When the gas-phase reaction MoO2Br2 + cyclo[CH2SiH2CH2SiH2] → MoO2(CH2SiH2CH2SiH2Br)Br (second reactant: a molecular model of a carbosilane ring of two Si; surface modeled: a low-k organosilicate) is calculated with ωB97X-D3(BJ), the ΔS‡ (298 K, 1 bar, singlet path, vs. separated reactants) is -186.4 J/(mol K) and the ΔZPVE from the separated reactants to the singlet TS is 5.4 kJ mol⁻¹.
When the reaction Rh(hfac)(CO)2* → Rh(CO)2* + hfac* on Rh(211) (hfac: hexafluoroacetylacetonate) is calculated with RPBE//rev-vdW-DF2 (remark: DFT didn't follow the whole path), the transition-state energy relative to the adsorbed reactant is 0.55 eV and the energy of the activated complex relative to the reactant in the gas phase is -0.80 eV.
We ran rev-vdW-DF2 on MoCp(CO)2(NO) adsorbed on Mo(110) precovered with 4.6 H per nm² (1.75 nm² cell) (remark: this method missed its lab check on clean surfaces) and found that its surface binding energy of the adsorbate, E_b (negative if bound) is -6.08 eV.
We ran PBE0-D3(BJ) on gaseous Te(SiMe3)Cl and found that its dipole moment is 3.24 D, its E_HOMO is -6.19 eV, its computed E_LUMO − E_HOMO is 3.90 eV, its ZPVE is 295.9 kJ mol⁻¹, its S°(298 K) is 434 J/(mol K) and its harmonic IR peak position of the most intense band is 860 cm-1.
We ran DD-PBE0 on interstitial fluorine in amorphous InGaZnO4 quenched at 270 K/ps (mean over sites, Fermi level at the conduction band minimum, against ½F2) (remark: a learned potential made the glass; not checked against measurements) and found that its formation energy at charge -1 is -3.74 eV.
We ran DFT (r2SCAN) on the Au vacancy (V_Au) in monoclinic AuAl (P21/m) (the 2e Au site whose nearest neighbor is Al at 2.61 Å, cell with β = 92°) and found that its point-defect relaxation volume from a 240-site supercell calculation is -7.8 Å3 and its shortest vacancy–Al distance is 2.43 Å.
When one Co atom on free-standing pristine monolayer GaSe (where it lands, in a periodic sheet of 64 atoms) is calculated with r²SCAN+rVV10, the top filled electronic level, measured from the vacuum level on the side where the atom sits is -5.17 eV and the bottom empty electronic level, measured from the vacuum level on the side where the atom sits is -3.87 eV.
We ran PBE0-D3(BJ)//ωB97X-D3(BJ) on electron-attachment-induced NH2 loss from gas-phase Rh(NH2)3 giving Rh(NH2)2⁻ (remark: not checked against measurements; a ground state's spin is unsure) and found that its thermodynamic energy threshold E_thr at 0 K is 1.71 eV.
We ran r²SCAN+rVV10 on an N atom (bonded to 2 C and Hf) of intact adsorbed Hf(NMe2)4 on clean W(110) (coverage 0.88 per nm²) (remark: at best metastable, as a reacted form is lower) and found that its minimum N–C bond length is 1.44 Å, its N-C bond length (max) is 1.45 Å, its bond length d(N-Hf) is 2.07 Å and its height h above the top non-H atom of the adsorbate-free slab is 4.7 Å.
We ran r²SCAN on r²SCAN+rVV10 geometries on a Hf atom (in C6H17HfN2Se; bonded to 2 N and Se, and to 2 O of the surface) of the adsorbed product of the step O-Hf(NEtMe)3* + H2Se → O-Hf(NEtMe)2(SeH)* + HNEtMe (earlier: Hf(NEtMe)4 binds at O-H and loses NEtMe as HNEtMe) on α-cristobalite SiO2(101) surface with 4.9 single silanol groups per nm² (coverage 0.61 per nm²) (remark: the product may have lower forms) and found that its initial-state Bader charge of Hf (no core hole) is 2.35 e, its Q_Bader of Hf (final state, incl. core-hole charge) is 2.33 e and its change in adsorbate Bader electron population from the ground state to the core-hole state (overestimates electron transfer) is 0.21.
We ran DFT (PBEsol) on a single Ni adatom on monolayer MoS2 under 1.5% of biaxial tension (remark: the same calculation in r2SCAN+rVV10 missed its lab check on metal adatoms) and found that its adsorption energy relative to the free atom (negative = bound) is -4.099 eV.
When the reaction Ti(N(CH3)2)(Cp)* → Ti(Cp)* + N(CH3)2* on Si/Ti-terminated C54-TiSi2(131) (axes a < b < c) is calculated with rev-vdW-DF2, the breaking Ti-N bond distance at the TS is 3.26 Å, the ν‡ (magnitude of the imaginary frequency, fixed slab) is 54 cm-1, the net charge on the adsorbate at the saddle point (Bader partitioning) is 0.27 e and the ZPVE correction to the forward barrier height is -0.03 eV.
We ran r²SCAN ΔSCF on r²SCAN+rVV10 geometries on an O atom (bonded to O, and to Si of the surface; one of 2 alike) of intact adsorbed O3 on Si0.5Ge0.5(100)-(2×1), with one H on each dimer atom (coverage 0.82 per nm²) (remark: one random arrangement of the alloy; at best metastable, as a reacted form is lower; a bond of the surface opens; less sure, as electrons probably drifted into a level that the hole pulls down) and found that its O 1s core ionization energy (relative to the vacuum level of the surface with no adsorbate, calibrated using one experimental peak) is 536.96 eV.
When the model's 13 Si atoms bonded to four O in the amorphous SiO2 on the channel's upper face in a stack of Hf0.5Zr0.5O2/SiO2 gate stack on Si(001) is calculated with PBEsol on HSE06 geometries (remark: atoms' shifts narrowly missed their lab check; one small model of the interface; the frozen core made Si's shifts 12% too large in test molecules; includes this model's interface dipole), the mean initial-state Si 2p BE shift vs. the mean line inside the Si is 1.39 eV, the minimum Si 2p binding energy shift without final-state screening, measured from the average line inside the silicon is 0.96 eV and the max initial-state ΔE_B(Si 2p) relative to the mean E_B inside the Si is 1.81 eV.
When an isolated slab with 6 metal-atom layers built from bulk P42/nmc HfO2 in the (101) orientation (indexed on a 3.6 × 3.6 × 5.2 Å cell, bare, doped with 1 Ta for Hf and 1 N for O per 45 Å² cell, dopants in the middle layers) is calculated with one-shot HSE06 on r²SCAN+rVV10 orbitals and geometries (remark: not checked against measurements; the doped film is only metastable), the solution energy (taking up monoclinic TaON and giving off monoclinic HfO2) is 0.663 eV per Ta.
We ran PBEsol on rescaled r²SCAN geometries (VASP) on interstitial argon at a coherent (111) twin boundary in cubic Ge (germanium) (Fd-3m) (charge 0, relative to its lowest site in the bulk) (remark: not checked against measurements) and found that its relative energy of the site adjacent to 6 germanium atoms at a distance of 0.0 Å from the middle of the fault is -1.296 eV.
When a B interstitial (B_i) in hexagonal Ti2AlC (P63/mmc) (most stable site, B next to 3 Al, B taken from B2H6 with release of H2) is calculated with DFT (r2SCAN) (remark: not checked against measurements), the solution energy without ZPE correction is 0.37 eV and the zero-point-corrected energy of solution ΔE_sol is 0.00 eV.
We ran DFT (r2SCAN) on a Zn atom (bonded to 4 O; 3.34 Å from the defect) at an O vacancy holding one H (charge +1; as H on metal; the missing O was bonded to 3 Ga; nearest metals Ga at 2.0 Å, Ga at 2.4 Å, Ga at 2.5 Å, Ga at 3.1 Å and Zn at 3.5 Å) in amorphous gallium zinc oxide with an atomic Ga:Zn ratio of 5:1 (remark: not checked against measurements; a learned potential made the glass; without the cell's charged background, about 0.2 eV higher per unit of positive charge; with the core hole its sign may differ) and found that its initial-state ΔBE(Zn 1s) vs. the Zn mean in the defect-free film is 0.33 eV and its Zn 1s binding energy shift in the initial-state approximation, relative to the same atom without the defect is 0.05 eV.
When a boron–nitrogen divacancy (V_B–V_N) in hexagonal boron nitride (at the measured lattice, charge 0, atom: B with 3 N at 1.45 to 1.54 Å, 2.1 Å from the defect) is calculated with DFT (r2SCAN), the ground-state partial charge on boron from Bader analysis is 2.18 e and the Δq_Bader(B) relative to the pristine bulk is -0.04 e.
When Ge-doped polar orthorhombic ZrO2 (Pca2₁) with Ge on 6.25% of cation sites ((111) film at -2% biaxial strain, one quasi-random Zr30Ge2O64 cell, single domain, axis 1 the long one and 3 along the polarization as counted from fluorite) is calculated with r²SCAN+rVV10 (remark: not checked against measurements), the elastic modulus C44 is 79 GPa, the elastic modulus C55 is 58 GPa and the elastic modulus C66 is 106 GPa.
We ran HISS on nitrogen substituting for oxygen in amorphous indium gallium zinc oxide (In:Ga:Zn = 1:1:2) (at an O site originally bonded to Ga at 1.90 Å, Zn at 2.08 Å, In at 2.09 Å, Zn at 2.25 Å, Fermi level at the conduction band minimum, against ½N2 and ½O2) (remark: a learned potential made the glass; not checked against measurements, and a related check on crystals missed; one site in one model) and found that its formation energy at charge +1 is 6.76 eV and its formation energy at charge -1 is 2.92 eV.
When an isolated system of one neutral sulfur atom and one neutral rhodium atom (lowest electronic state found, head-on collision, by centre-of-mass energy) is calculated with scalar-relativistic ωB97M-V (remark: not checked against measurements), the minimum approach distance at an energy of 1 eV is 1.605 Å, the minimum approach distance at an energy of 3 eV is 1.545 Å, the minimum approach distance at an energy of 10 eV is 1.414 Å, the minimum approach distance at an energy of 30 eV is 1.230 Å, the minimum approach distance at an energy of 100 eV is 0.999 Å and the minimum approach distance at an energy of 300 eV is 0.786 Å.
When 1T-TiSe2 (P-3m1) (r2SCAN structure) is calculated with DFT (r2SCAN) (remark: without dispersion, so weakly bound layers or chains may lie too far apart; it has a gap, or nearly one, in some functional, so may be no metal; the lattice has imaginary phonons at 295 K in one or more functionals), the ρ₀λ product along a (constant mean free path approximation) is 64.5 ×10⁻¹⁶ Ω m², the resistivity–mean free path product for transport along c, constant-λ approximation is 430 ×10⁻¹⁶ Ω m² and the constant-mean-free-path ρλ (harmonic mean over the three principal axes) is 90.0 ×10⁻¹⁶ Ω m².
We ran r²SCAN+rVV10 on the reaction MoO2Cl2 → MoO2Cl2* (between the inhibitors) at a full inhibitor layer of 1-hexyne (bound by BuCCH → C6H9* + ½ H2; 5.6 per nm²), less one molecule per cell, on bare TiN(100) slab (1.78 nm² cell) (remark: not checked against measurements; the top may be a constrained point on the way into the layer) and found that its E_TS − E(separated reactants) is -0.44 eV and its activation barrier from the adsorbed state is 0.24 eV.
When AlClI2* → AlI2* + Cl* on Al/Co-terminated CoAl(110) is calculated with harmonic transition-state theory on rev-vdW-DF2 (remark: this method missed its lab check on barriers; a bond is so stretched that an adsorbate may be little more than its pieces), the log10 of the backward rate constant in site⁻¹ s⁻¹ at 300 °C and unit coverages is 5.8.
When V_O near the Al2O3/Al0.25Ga0.75N(0001) interface (3.0 Å into the amorphous Al2O3 from interface 1, the Ga face, (0001), of Al0.25Ga0.75N against Al2O3, at a site bonded to 4 Al) is calculated with hybrid DFT (HSE06) (remark: one site in one model; this method missed its lab check), the E(+1/0) − E_V, with E_V of Al0.25Ga0.75N is 3.35 eV, the trap depth below the Al0.25Ga0.75N conduction band edge, +1/0 transition is 0.37 eV, the +1/0 CTL referenced to the VBM of amorphous Al2O3 is 3.82 eV and the trap depth below the conduction band of amorphous Al2O3, +1/0 transition is 1.62 eV.
We ran HSE06 ΔSCF on r²SCAN+rVV10 geometries on a surface Si atom (bonded to 3 Si, and to F of the adsorbate; 1.5 Å below the adsorbate-free surface's top heavy atom) beside reacted XeF2 (split into Xe (with no bond to the surface) and 2 × F (on Si)) on Si(100)(2×1) with 0.5 ML OH and 0.5 ML H paired on each dimer, with OH confined to one side of the row (coverage 0.85 per nm²) (remark: its lab check passed, but had no case like this; other products may be lower) and found that its Si 2p3/2 core ionization energy (relative to the vacuum level of the surface with no adsorbate, calibrated using one experimental peak) is 104.96 eV and its XPS chemical shift of Si 2p3/2 from the substrate component is 1.28 eV.
We ran RPBE at r²SCAN's lattice on the complex formed by Hf-site Nb and a N interstitial (Nb_Hf–N_i) in monoclinic hafnia (P21/c) (charge +4, C1 symmetry, local vibrational mode: the highest of 2) (remark: its lab check passed, but had no case like this) and found that its harmonic frequency ω is 981 cm-1.
We ran r²SCAN-D4//ωB97X-D3(BJ) on the gas-phase ligand exchange Ir(acac)(cod) + SiH2Cl2 → Ir(cod)Cl + SiH2ClOC(CH3)(CHC(CH3)(O)) (acac: acetylacetonate, cod: 1,5-cyclooctadiene) (remark: not checked against measurements) and found that its H(products) − H(reactants) at 298 K is 84.7 kJ mol⁻¹.
When gaseous GeCl2(OtBu) (name: (tert-butoxo)dichlorogermanium) is calculated with ωB97M-V//ωB97X-D3(BJ), the Cl 3p contribution to the orbital occupied by the extra electron at the optimized anion geometry is 38 %, the Ge 4s contribution to the orbital occupied by the extra electron at the optimized anion geometry is 28 %, the Ge 4p contribution to the orbital occupied by the extra electron at the optimized anion geometry is 24 %, the O 2p contribution to the orbital occupied by the extra electron at the optimized anion geometry is 4 % and the root-mean-square radius of the excess electron's orbital at the optimized anion geometry is 2.1 Å.
When the loss of one H atom from adsorbed AlHCl2 to the Ni(111) surface, leaving AlCl2* and H* is calculated with harmonic transition-state theory on rev-vdW-DF2 (remark: this method missed its lab check on barriers; the saddle is mainly another motion than the bond's breaking), the log10 of the forward rate coefficient in s⁻¹ at 200 °C is 11.3, the log10 of the forward rate coefficient in s⁻¹ at 300 °C is 11.6, the log10 of the forward rate coefficient in s⁻¹ at 400 °C is 11.8, the log10 of the backward rate constant in site⁻¹ s⁻¹ at 300 °C and unit coverages is 4.3 and the common logarithm of the reaction probability per molecule striking the surface from the gas at 300 °C is 0.0.
We ran CCSD(T)//ωB97X-D3(BJ) on the gas-phase dissociative electron attachment e⁻ + 1-C6H12 → nPr + allyl⁻ (parent molecule: 1-hexene, allyl: allyl radical) (remark: not checked against measurements) and found that its thermodynamic energy threshold E_thr at 0 K is 2.69 eV.